Calculated properties

Calculations on YAlC [Cmcm] with GGA-PBEsol yield a volume of 16.0 Å^3/atom.

Calculations on K3Na5Ti4O12 [P1] with r²SCAN+rVV10 yield a volume of 13.8 Å^3/atom.